DFT results

Task: estimate the r2SCAN result for tetragonal Zn<sub>3</sub>CdSe<sub>4</sub> (space group P-4m2).
Answer: lowest optical-branch frequency at the BZ center (negative for an imaginary mode) 44.89 cm-1

Task: estimate the r2SCAN result for KBiSe2 (space group R3m) (at 6 GPa).
Answer: lowest optical-branch frequency at the BZ center (negative for an imaginary mode) 79.70 cm-1, mean high-frequency relative permittivity 8.315 and direction-averaged n(0) 2.884

Q: What does PBEsol give for rhombohedral AgNiLa<sub>2</sub> (space group R3m)?
A: The lowest optical-branch frequency at the BZ center (negative for an imaginary mode) is 64.14 cm-1.

Task: estimate the PBEsol result for orthorhombic In<sub>2</sub>AgBaGe (space group Imm2).
Answer: lowest optical-branch frequency at the BZ center (negative for an imaginary mode) 21.73 cm-1, electron-phonon coupling constant λ 0.422 and electron mean free path at 300 K 8.785 nm

Task: estimate the PBEsol result for HgZn4S4Se (space group R3m).
Answer: lowest optical-branch frequency at the BZ center (negative for an imaginary mode) 20.96 cm-1

Task: estimate the r2SCAN result for monoclinic SnAuPd<sub>4</sub> (space group C2/m).
Answer: lowest optical-branch frequency at the BZ center (negative for an imaginary mode) 93.62 cm-1

Task: estimate the PET-OMAD-S (machine-learned potential) result for rhombohedral Zr<sub>2</sub>Nb<sub>2</sub>C<sub>3</sub> (space group R3m).
Answer: lowest optical-branch frequency at the BZ center (negative for an imaginary mode) 89.42 cm-1

Task: estimate the HSE06 result for RhSn2 (space group I4/mcm).
Answer: lowest optical-branch frequency at the BZ center (negative for an imaginary mode) 95.85 cm-1

Q: What does r2SCAN give for rhombohedral AgRbF<sub>6</sub> (space group R-3m) (under 1.5 GPa pressure)?
A: The lowest optical-branch frequency at the BZ center (negative for an imaginary mode) is -59.36 cm-1, the mean high-frequency relative permittivity is 2.758 and the direction-averaged n(0) is 1.661.

Q: What does r2SCAN give for hexagonal Hg<sub>3</sub>Pt<sub>2</sub>Sr (space group P6/mmm)?
A: The lowest optical-branch frequency at the BZ center (negative for an imaginary mode) is 10.27 cm-1.

Q: What does vdW-DF2 give for orthorhombic NiTiGe (space group Pnma)?
A: The lowest optical-branch frequency at the BZ center (negative for an imaginary mode) is 85.91 cm-1.

Q: What does HSE06 give for trigonal Rb<sub>2</sub>CsI<sub>3</sub> (space group P-3m1)?
A: The lowest optical-branch frequency at the BZ center (negative for an imaginary mode) is 33.13 cm-1.

Task: estimate the r2SCAN result for orthorhombic Li<sub>5</sub>NBr<sub>2</sub> (space group Immm) (applied [010]–[100] shear of +2.25%).
Answer: lowest optical-branch frequency at the BZ center (negative for an imaginary mode) 80.43 cm-1

Task: estimate the PBEsol result for orthorhombic AuW (space group Cmme) (lattice fixed to that of NbAu).
Answer: lowest optical-branch frequency at the BZ center (negative for an imaginary mode) -60.44 cm-1

Task: estimate the HSE06 result for rhombohedral MgBe<sub>3</sub>SeTe<sub>3</sub> (space group R3m) (uniaxial [0001] strain of -2.4%).
Answer: lowest optical-branch frequency at the BZ center (negative for an imaginary mode) 37.15 cm-1

Task: estimate the r2SCAN+rVV10 result for monoclinic CaGe<sub>3</sub>S<sub>4</sub> (space group Pm) (remark: doubtful: this method may have relaxed the cell to another structure than the given one).
Answer: lowest optical-branch frequency at the BZ center (negative for an imaginary mode) 49.48 cm-1

Task: estimate the HSE06 result for orthorhombic Sn<sub>2</sub>Ca (space group Cmcm).
Answer: lowest optical-branch frequency at the BZ center (negative for an imaginary mode) 32.87 cm-1

Q: What does r2SCAN give for trigonal PdIrBaO<sub>6</sub> (space group P312)?
A: The lowest optical-branch frequency at the BZ center (negative for an imaginary mode) is 87.76 cm-1.

Task: estimate the PBEsol result for orthorhombic Pb<sub>2</sub>CdS<sub>3</sub> (space group Immm) (biaxially strained by +1.6% in the (001) plane).
Answer: lowest optical-branch frequency at the BZ center (negative for an imaginary mode) -60.02 cm-1

Task: estimate the PBEsol result for tetragonal V<sub>2</sub>YLaO<sub>8</sub> (space group I-4) (biaxially strained by -3% in the (100) plane).
Answer: lowest optical-branch frequency at the BZ center (negative for an imaginary mode) 109.3 cm-1, mean high-frequency relative permittivity 5.160 and direction-averaged n(0) 2.272

Q: What does PBEsol give for tetragonal ZnAgCaSi<sub>2</sub> (space group I-4m2)?
A: The lowest optical-branch frequency at the BZ center (negative for an imaginary mode) is 88.13 cm-1.

Q: What does MACE-MPA-0 (machine-learned potential) give for tetragonal Ta<sub>2</sub>ScLuO<sub>8</sub> (space group I-4m2)?
A: The lowest optical-branch frequency at the BZ center (negative for an imaginary mode) is -73.52 cm-1.

Q: What does rVV10 give for trigonal Se?
A: The lowest optical-branch frequency at the BZ center (negative for an imaginary mode) is 113.4 cm-1, the directionally averaged lattice thermal conductivity κ<sub>L</sub> at 300 K is 2.657 W m-1 K-1, the phonon thermal conductivity perpendicular to the c-axis at 300 K is 1.559 W m-1 K-1, the κ<sub>ph</sub> ∥ c at 300 K is 4.854 W m-1 K-1 and the isotropic average of the lattice thermal conductivity tensor at 300 K in the absence of isotopic disorder is 2.714 W m-1 K-1.
Measurements on Se (P3121) find a thermal conductivity of 2.04 W/(m K) (300 K), a thermal conductivity of 1.31 W/(m K) (gray, in the basal plane, 300 K) and a thermal conductivity of 4.52 W/(m K) (gray (trigonal), along c, 298 K).

Q: What does SevenNet-0 (machine-learned potential) give for hexagonal PdSrP (space group P-6m2)?
A: The lowest optical-branch frequency at the BZ center (negative for an imaginary mode) is 77.49 cm-1.